DFT results

| Compound | Case | Functional | Remark | ²⁵Mg quadrupolar coupling constant CQ [MHz] | Spin-up minus spin-down electron count in the atom's Voronoi cell [electrons] |
|---|---|---|---|---|---|
| B1 magnesium monoxide | nearest-neighbor Li_Mg–Ga_Mg pair, charge -1, spin 1/2, about C2v symmetry, nucleus: Mg with 6 O at 2.05 to 2.11 Å, 4.23 Å from the atom with the most spin, mean of 2 alike | r2SCAN on HSE06 geometries | this charge is never the stable one | -2.13 | 0.009 |